Simulation summary

- α-quartz SiO2 in P3221, vacancy of O next to a vacancy of O, charge -1, spin 1/2, about C2 symmetry, nucleus: Si with 2 O at 1.68 Å and 2 Si at 2.53 Å, with the most spin: DD-PBE0 on HSE06 geometries (remark: the isotropic part lacks core polarization) A_iso(²⁹Si) -648 MHz, anisotropic part b of the silicon-29 hyperfine interaction (where A∥ = a + 2b) -33.8 MHz
- diamond cubic Si in Fd-3m, interstitial Hf, charge +2, spin 1, about C3v symmetry, nucleus: Si with 4 Si at 2.34 to 2.45 Å and 1 Hf at 2.85 Å, 2.85 Å from the atom with the most spin, mean of 3 alike: r2SCAN on HSE06 geometries (remark: the ground state is unsure; the isotropic part lacks core polarization) A_iso(²⁹Si) -8.31 MHz, anisotropic part b of the silicon-29 hyperfine interaction (where A∥ = a + 2b) -6.63 MHz
- 4H-SiC in P63mc, Al on Si's site, 4H polytype, charge 0, spin 1/2, on the hexagonal site of Si, about C1 symmetry, nucleus: Si with 4 C at 1.86 to 1.90 Å, 4.83 Å from the atom with the most spin: r2SCAN on HSE06 geometries (remark: the cell is far too small for this state; sensitive to the k-mesh; the isotropic part lacks core polarization) A_iso(²⁹Si) 8.11 MHz, anisotropic part b of the silicon-29 hyperfine interaction (where A∥ = a + 2b) -1.29 MHz
- beta-Si3N4 in P63/m, interstitial O, charge +1, spin 1/2, about C1 symmetry, nucleus: Si with 4 N at 1.69 to 1.80 Å, 1.8 Å from the atom with the most spin, the higher in isotropic coupling's size of 2 such: PBEsol on HSE06 geometries (remark: the isotropic part lacks core polarization) A_iso(²⁹Si) 14.1 MHz, anisotropic part b of the silicon-29 hyperfine interaction (where A∥ = a + 2b) -0.08 MHz